Calculations on an Y-site vacancy (V(Y)) in cubic Y2O3 in #206 (charge +1, spin 1, on the Y site with 6 O at a mean 2.28 Å, about C1 symmetry, nucleus: Y with 6 O at 2.21 to 2.33 Å, 2.28 Å from the atom with the most spin) with HSE (remark: the state is in doubt; the isotropic part lacks core polarization) yield a ⁸⁹Y isotropic hyperfine coupling constant of 3.30 MHz and an axial component b of the ⁸⁹Y hyperfine tensor (where A∥ = a + 2b) of 0.13 MHz.